Simulation summary

* Hf2CoP (Amm2): vdW-DF-cx density of states within about 0.2 eV of the Fermi level 0.969 states/eV per atom, mean Fermi velocity 2.426 10⁵ m/s
* Zn₃BeS₄ (P4̄3m, no. 215): mBJ calculated smallest direct gap 4.278 eV
* CaZrGeO5 (C2/c): HSE06+BSE refractive index at 589 nm with excitons 2.002
* InTl₂Au₃O₆ (C2/m, no. 12): r2SCAN volume 15.8 Å³/atom
* ordered Mg₀.₂Cd₀.₄Zn₀.₄S (Imm2, no. 44), biaxially strained by +0.5% in the (001) plane: PBEsol calculated band gap 1.62 eV
* InYAgNaI₆ (R3, no. 146): GLLB-SC calculated band gap 3.84 eV
* LaZr2N3 (I4/mmm): PBEsol (remark: without LO-TO splitting) top optical phonon 527 cm-1
* indium(II) bromide (C2/m, no. 12): HSE06+D3 (remark: without LO-TO splitting) top optical phonon 247 cm-1
* V₄Ta (I4/m, no. 87): PET-MAD-S 1.6 (machine-learned potential) bulk modulus 146 GPa
* CoFeZrSc (P4mm, no. 99): r2SCAN volume 15.4 Å³/atom
* InCsBr₂ (R3̄m, no. 166): r2SCAN density 3.991 g/cm³, mean distance to the nearest neighbour 3.432 Å, lattice constant a 4.955 Å, lattice constant c 23.93 Å, mean distance from the In site to its 6 nearest neighbours 3.373 Å
* RbLiBr2 (Immm): r2SCAN+SOC energy of formation -1.95 eV/atom
* CdNa₂SiSe₂Te₂ (C2, no. 5), with the lattice vectors of Ag₂CdSiSe₂Te₂: PBEsol calculated smallest direct gap 1.073 eV
* ordered Sn₀.₃₇₅Si₀.₆₂₅ (R3m, no. 160): rev-vdW-DF2 volume 26.1 Å³/atom
* ZrNb₂Mg₂ (I4/mmm, no. 139), with the lattice vectors of Mg₂Hf₂Zr: r2SCAN density of states within about 0.2 eV of the Fermi level 1.325 states/eV per atom
* CuNiRhTi (Pmmm, no. 47): HSEsol bulk modulus 222 GPa